Calculations on Si: the Si(001) surface with 1 B, 1 Ge and 1 Si added, structure 4bb9f8 with PBEsol yield a total energy change from the initial state of -0.06 eV.